| Formula | Space group | System | Theory | Calculated direct band gap [eV] |
|---|---|---|---|---|
| orthorhombic Hf3SnO8 | Amm2, no. 38 | fixed Hf3TiO8 cell | PBEsol | 3.256 |
| monoclinic Al4Te2SeS | Pm, no. 6 | - | HSE06@PBE | 2.165 |